formula	symmetry	functional	net magnetic moment [μB per atom]
CsMoTeO₆	C2	r²SCAN	0.00